With MACE-MPA-0 (machine-learned potential), we obtain for zinc-blende CuCl (+2% [001] uniaxial strain) an energy relative to the unstrained cell of 0.416 meV/atom and a uniaxial stress, positive in tension of 0.341 GPa.
Calculations on Pb6S5Se [C2/m] (-3% biaxial strain in the (100) plane) with PET-OMat-S (machine-learned potential) yield an energy relative to the unstrained cell of 14.62 meV/atom and a mean in-plane stress, positive in tension of -2.977 GPa.
With PET-OMat-S+D3(BJ) (machine-learned potential), we obtain for ordered Ga0.125Al0.875As [P-4m2] (under biaxial strain of +2% in the (001) plane) an energy relative to the unstrained cell of 5.895 meV/atom and a mean in-plane stress, positive in tension of 2.035 GPa.
Calculations on PtCuAl2 [P2/m] (under biaxial strain of -3% in the (001) plane) with MACE-MPA-0 (machine-learned potential) yield an energy relative to the unstrained cell of 24.45 meV/atom and a mean in-plane stress, positive in tension of -9.818 GPa.
With PET-OMat-S (machine-learned potential), we obtain for ordered Ta0.5Nb0.5N [Pmm2] (under biaxial strain of +3% in the (001) plane) an energy relative to the unstrained cell of 42.42 meV/atom and a mean in-plane stress, positive in tension of 19.34 GPa.
Calculations on ordered WGe0.25Si1.75 [Pm] (under biaxial strain of -1.6% in the (001) plane) with MACE-MPA-0 (machine-learned potential) yield an energy relative to the unstrained cell of 14.41 meV/atom and a mean in-plane stress, positive in tension of -10.79 GPa.
Calculations on ScTaO4 [Cmmm] (under biaxial strain of +1.6% in the (001) plane) with MACE-MPA-0+D3(BJ) (machine-learned potential) yield an energy relative to the unstrained cell of 6.749 meV/atom and a mean in-plane stress, positive in tension of 5.513 GPa.
With LDA, we obtain for ordered ZnSe0.5Te0.5 [R3m] (under biaxial strain of +0.5% in the (0001) plane) an energy relative to the unstrained cell of 0.476 meV/atom and a mean in-plane stress, positive in tension of 0.587 GPa.
With MACE-MPA-0 (machine-learned potential), we obtain for Mg2PCl [R3m] (under biaxial strain of +2.4% in the (0001) plane) an energy relative to the unstrained cell of 8.368 meV/atom and a mean in-plane stress, positive in tension of 2.153 GPa.
With PBEsol, we obtain for ilmenite NaBiO3 (sheared by +1.8% between the [11-20] and [1-100] axes) an energy relative to the unstrained cell of 0.562 meV/atom and a shear stress of 0.688 GPa.
With PET-MAD-S 1.6 (machine-learned potential), we obtain for Hf2Ti2CN3 [Cm] (+0.8% biaxial strain in the (001) plane) an energy relative to the unstrained cell of 2.281 meV/atom and a mean in-plane stress, positive in tension of 4.071 GPa.
Calculations on ordered Ga0.75Al0.25As0.5Sb0.5 [R3m] (under biaxial strain of +2.25% in the (0001) plane) with MACE-MPA-0 (machine-learned potential) yield an energy relative to the unstrained cell of 8.971 meV/atom and a mean in-plane stress, positive in tension of 2.298 GPa.
Calculations on NiAgAl3 [P3m1] (under biaxial strain of +3.6% in the (0001) plane) with EAM (force field) yield an energy relative to the unstrained cell of 4.484 meV/atom and a mean in-plane stress, positive in tension of 1.300 GPa.
With rigid-ion Morse (force field), we obtain for MgZn5O6 [Cm] (under biaxial strain of +0.8% in the (001) plane) an energy relative to the unstrained cell of 0.779 meV/atom and a mean in-plane stress, positive in tension of 1.304 GPa.
With PET-OMat-S (machine-learned potential), we obtain for Pd2Cu2InSnBi2 [P3m1] (sheared by +3.38% between the [1-100] and [0001] axes) an energy relative to the unstrained cell of 2.257 meV/atom and a shear stress of 1.047 GPa.
Calculations on Ba2CaNb3O9 [Cmmm] (+2% [100] uniaxial strain) with PET-OMAD-S (machine-learned potential) yield an energy relative to the unstrained cell of 2.987 meV/atom and a uniaxial stress, positive in tension of 3.675 GPa.
Calculations on B2NP [P3m1] (+0.5% [1-100] uniaxial strain) with LDA yield an energy relative to the unstrained cell of 0.312 meV/atom and a uniaxial stress, positive in tension of 2.288 GPa.
Calculations on hexagonal ZnS (under biaxial strain of -1.6% in the (0001) plane) with PBE yield an energy relative to the unstrained cell of 5.402 meV/atom and a mean in-plane stress, positive in tension of -2.442 GPa.
Calculations on epsilon-In2S3 (under biaxial strain of +2.4% in the (0001) plane, other dimensions fixed) with BLYP yield an energy relative to the unstrained cell of 12.21 meV/atom and a mean in-plane stress, positive in tension of 3.087 GPa.
Calculations on AgPd [P3m1] (-2.4% biaxial strain in the (11-20) plane) with PET-OMat-S (machine-learned potential) yield an energy relative to the unstrained cell of 9.950 meV/atom and a mean in-plane stress, positive in tension of -3.749 GPa.
With SevenNet-0 (machine-learned potential), we obtain for SnWO5 [Pm] (under biaxial strain of -1.5% in the (001) plane) an energy relative to the unstrained cell of 6.386 meV/atom and a mean in-plane stress, positive in tension of -5.058 GPa.
Calculations on thortveitite-type Y2Si2O7 (sheared by +1.12% between the [010] and [100] axes) with PBEsol (remark: doubtful: it includes the strain energy of another functional's geometry) yield an energy relative to the unstrained cell of 0.264 meV/atom.
With MACE-MPA-0 (machine-learned potential), we obtain for Te6O11Br2 [Cmcm] (sheared by +1.5% between the [001] and [010] axes) an energy relative to the unstrained cell of 0.104 meV/atom and a shear stress of 0.121 GPa.
With LDA, we obtain for LiNbO3-type LiTaO3 (-1% [11-20] uniaxial strain) an energy relative to the unstrained cell of 0.699 meV/atom and a uniaxial stress, positive in tension of -2.189 GPa.